First-principles data

DFT (r2SCAN) run on Nb2W3Mo6 [C2/m], (100) surface, 14.2 Å film finished: calculated band gap = 0.00 eV
hybrid DFT (HSE06) run on orthorhombic TiTaRuCo [Pmmm], Mn on the Ta site, 1 out of 8 finished: DOS near EF (about ±0.4 eV) = 0.304 states/eV per atom, spin polarisation of the electronic states near the Fermi level = 49.32 %, total spin moment ms of the cell = 17.11 μB, largest local spin magnetic moment μ_spin = 4.127 μB
DFT (PBEsol) run on orthorhombic Mg4La2PtPd(010) surface [Amm2], slab thickness = 4.3 Å finished: vacuum work function = 2.82 eV
optB86b-vdW run on tetragonal AgLiCdSiS4 [I-4] finished: 50th-percentile optical transition energy = 5.915 eV
hybrid DFT (HSE06) run on NaCdAs [Pnma], Sn substituting for As, 6.25% Sn finished: calculated highest occupied to lowest unoccupied eigenvalue gap = 0.000 eV
DFT (PBEsol) run on tetragonal CoPtNi3 [I4mm], neutral Ni-on-Pt antisite, 25-site supercell finished: DOS near EF (about ±0.4 eV) = 1.398 states/eV per atom, spin polarisation of the electronic states near the Fermi level = -57.69 %, total spin moment ms of the cell = 19.67 μB, largest local spin magnetic moment μ_spin = 1.785 μB
DFT (PBEsol) run on Cu6In2SnSb [Pmm2] finished: ΔHf = 0.06 eV per atom
hybrid DFT (HSE06) run on monoclinic KAsF6(001) surface [C2/m], slab thickness = 12.6 Å finished: conduction band minimum below the vacuum level = 2.98 eV
HSE06+D3 run on Bi2Se2Te [Cm] finished: lattice constant a = 7.294 Å, lattice constant b = 4.210 Å, cell parameter along the c axis = 10.30 Å, density = 7.603 g/cc, mean distance to the closest neighbouring atom = 2.960 Å, Se–neighbour distance averaged over the 3 closest atoms = 2.962 Å; vs expt.: Bi2Se2Te (skippenite, R-3m): density 7.94 g/cm³ (calculated from X-ray cell)
DFT (PBEsol) run on triclinic LiMnPO5 [P-1], N on the P site, 1 out of 4 finished: energy of substitution = 9.06 eV
TM run on tetragonal Ca2NiAgC [P4/mmm], Li on the Ni site, doped with 25% lithium finished: DOS near EF (about ±0.4 eV) = 0.416 states/eV per atom
PBEsol+DMFT run on monoclinic RuFeIr3 [C2/m] finished: highest long-lived on-site d-electron moment in the paramagnetic (PM) phase = 1.324 μB, largest instantaneous d-shell moment m_inst = 2.216 μB, mass enhancement m*/m = 1.806
DFT (LDA) run on Sr2CaAg6, (10-10)-oriented slab, thickness ≈ 7 Å, indexed as {11-20} in the underlying hexagonal cell, Au substituted for the outermost Ag finished: DOS near EF (about ±0.2 eV) = 0.311 states/eV per atom
GW (G0W0 from r²SCAN) run on α-RuP4(010) surface, slab thickness = 4.7 Å finished: calculated minimum direct band gap = 1.001 eV; vs expt.: bulk RuP4 (r, CdP4 type, P21/c): band gap 0.38 eV (powder, 300 to 500 K, thermal gap, twice the resistivity activation energy, resistivity vs temperature)
MACE-MPA-0+D3(BJ) (machine-learned potential) run on trigonal Hf4SeSTe6 [P3m1] finished: ΔHf = -0.98 eV per atom
DFT (PBEsol) run on orthorhombic HgZn2O3 [Fdd2] finished: V/N = 13.4 Å³ per atom